Simulation summary

A (201)-oriented surface of pyrite-type silicon diarsenide in Pa$\bar{3}$, No. 205 (top layer As, then As) was studied in r²SCAN, where its outer atoms move out from slab middle (As) equals -0.22 Å.
Molybdenum-site niobium next to sulfur-site nitrogen in 2H-molybdenum disulfide was studied in r²SCAN, where its binding energy (positive if they attract) (N_S(0) + Nb_Mo(-1) → N_S–Nb_Mo(-1)) equals 0.00 eV and its binding energy (positive if they attract) (N_S(-1) + Nb_Mo(-1) → N_S–Nb_Mo(-2)) equals -0.47 eV.
A (31$\bar{1}$)-oriented surface of Rh$_{3}$Ca$_{2}$O$_{8}$ in C2/m, No. 12 (top layer 2 O, then Rh, from the bulk band edges) was studied in r²SCAN, where its electron affinity equals 4.82 eV.
Within HSE06, silicon-site arsenic in 21R-silicon carbide in R3m, No. 160 (site 3a at 0 0 0.62) is found to have a transition level above valence band (+1/0) of 2.67 eV and a transition level below conduction band (+1/0) of 0.07 eV. In the lab, SiC (4H, P63mc) shows a defect level below the conduction band of 127 meV, or 0.127 eV (for As, donor, cubic site).
Within r2SCAN with HSE06 band edges, Al on Si's site in clinopyroxene ZnSiO3 in C2/c (remark: further charges may be stable) is found to have a zero phonon line (electron capture at charge 0) of 3.88 eV, a relaxation energy (electron capture at charge 0) of 1.14 eV, a mean phonon energy (electron capture at charge 0) of 64 meV, a lower bound on the Huang Rhys factor (electron capture at charge 0) of 18.0, a classical barrier to nonradiative capture (electron capture at charge 0) of 1.64 eV and an emission peak if radiative (electron capture at charge 0) of 2.74 eV.
Within r2SCAN+rVV10, a (100)-oriented surface of Sn$_{4}$Se$_{3}$S in Pm, No. 6 (top layer Sn, then Se) is found to have a mean surface energy of 0.36 J/m² and a mean tensile surface stress averaged over directions of 0.8 N/m.
An oxygen monovacancy in titanite-type CaGe$_{2}$O$_{5}$ in C2/c, No. 15 (site 4e at 0 0.07 0.25, in the growth that favours it most) was studied in r2SCAN with HSE06 band edges (remark: further charges may be stable), where its formation energy with Fermi level at valence band top (charge +2) equals -3.99 eV, its formation energy with Fermi level at valence band top (charge +1) equals -1.01 eV, its formation energy with Fermi level at valence band top (charge 0) equals 1.80 eV, its formation energy with Fermi level at valence band top (charge -1) equals 5.94 eV and its formation energy with Fermi level at valence band top (charge -2) equals 10.07 eV.
Cu on Cd's site in wurtzite-stannite Cu2CdGeS4 in Pmn21 was studied in r2SCAN with HSE06 band edges, where its transition level above valence band (0/-1) equals 0.09 eV and its transition level below conduction band (0/-1) equals 1.58 eV.